rSCAN run on tetragonal HfTiO4 (hafnium titanate) [I-4m2], (100)-oriented surface, film thickness 5.8 Å finished: electron affinity = 3.97 eV
DFT-PBE run on orthorhombic Ga3Sb2P(010) surface [Imm2], film thickness 12.5 Å finished: electron affinity = 4.04 eV
DFT-r2SCAN run on rhombohedral CdSnSb2(11-20) surface [R3m], film thickness 4.6 Å finished: electron affinity = 4.25 eV
DFT-HSE06 run on rhombohedral YAlN2(11-20) surface [R-3m], film thickness 8.0 Å finished: electron affinity = 1.81 eV
r2SCAN+rVV10 run on BiSbSe2Te [R3m], sheet, 1 layer finished: electron affinity = 4.69 eV
DFT-PBEsol run on GeSi3 [Fmm2], (100) surface, 7.8 Å film, hydrogen-capped finished: electron affinity = 3.57 eV
DFT-r2SCAN run on rhombohedral Bi2O3 (bismuth trioxide) [R-3c], (0001)-oriented surface, film thickness 6.9 Å finished: electron affinity = 1.71 eV
HSE06@PBE run on monoclinic HfZrS4 [P2/m], 2D slab, 1-layer finished: electron affinity = 4.86 eV